First-principles data

r2SCAN meta-GGA predicts that the (10-1) surface of Gd2B4O9 (space group P-1) (ending in BO over O) has a site-projected magnetic moment of the outermost Gd atoms of 6.83 μB.

r2SCAN+rVV10 predicts that the MnF5(021) surface (space group Pnma, #62) (top layer a half-occupied layer of F, then F, 2 F, Mn, 2 F, a half-occupied layer of F and F) (remark: The electron affinity lies outside the usual range, so it may be wrong) has a site-projected magnetic moment of the outermost Mn atoms of 1.65 μB.